Computed values

Compound & Symmetry & System & Theory & Remark & Result \\
\hline
the product complex of the gas-phase ligand exchange Al(CH3)2Cl + SiH2I2 → Al(CH3)2I + SiH2ClI & - & singlet & r2SCAN-D4//ωB97X-D3(BJ) & not checked against measurements & 298 K enthalpy referenced to the isolated reactants -28.8 kJ/mol \\
monoclinic zirconium(IV) oxide & #14 & lanthanum substitutional on zirconium paired with a carbon substitutional on oxygen, in its lowest form at each charge & r²SCAN & the supercell may bias an open shell's anisotropy; not checked against measurements & lowest eigenvalue of the elastic dipole tensor in charge state 0 (positive for lattice expansion) 15.3 eV; intermediate eigenvalue of the elastic dipole tensor in charge state 0 (positive for lattice expansion) 22.3 eV; highest principal component of the elastic dipole tensor, P$_{max}$ (charge state 0, positive for expansion of the host) 30.0 eV \\
aluminium nitride (AlN) & - & tungsten substitutional on aluminum, net spin 4 μB at charge -1 and 5 μB at charge -2 & HISS & such values missed their lab check & vertical photoionisation energy for electron release from charge state -2 1.97 eV; classical (Franck-Condon) emission energy for radiative hole capture at charge -2 4.65 eV \\
Si vacancy near the Si$_{3}$N$_{4}$/Si(001) interface & - & 9.3 Å into the Si from interface 1, at a site bonded to 4 Si & HSE & one site in one model; the defect moves or rebonds away from this site; the carrier is trapped on other atoms nearby & net spin moment, q = -2 0.00 Bohr magnetons; shortest Si···Si separation across the vacancy, charge state -2 2.48 Å \\